{"compound": "(0001) surface of ruthenium with every fcc hollow occupied by one hydrogen atom", "system": "surface Ru atom (bonded to 2 H and 9 Ru, and to N of the adsorbate; 0.1 Å above the adsorbate-free surface's top heavy atom; one of 2 alike) beside intact adsorbed NH2, coverage 0.99 per nm²", "method": "r2SCAN+rVV10", "remark": "at best metastable, as a reacted form is lower; a bond of the surface opens", "shortest bond length Ru-H [Å]": 1.84, "longest bond length Ru-H [Å]": 1.87, "shortest bond length Ru-Ru [Å]": 2.56, "longest bond length Ru-Ru [Å]": 2.80, "bond length Ru-N (to the adsorbate) [Å]": 2.09}